Formula, Symmetry, System, Method, Result
HfSc₂Mn₃Ge₃, Amm2, -, DFT (PBEsol), bulk modulus B0 131 GPa
K2TlAsF6, R3, -, DFT-LDA, electron effective mass 0.98 m₀
VPbO₂, R3̄m, -2% uniaxial strain along [11-20], DFT-LDA, density of states within about 0.2 eV of the Fermi energy 0.897 states/eV per atom; average vF 2.304 10⁵ m/s; spin polarization ratio near the Fermi energy 89.18 %; maximum local spin moment 1.661 Bohr magnetons
ZnTe, F-43m, "-1.5% biaxial strain in the (001) plane, other dimensions held", bond-order (force field), energy relative to the unstrained structure 5.172 meV/atom; average in-plane stress (σxx + σyy)/2 (tensile > 0) -2.103 GPa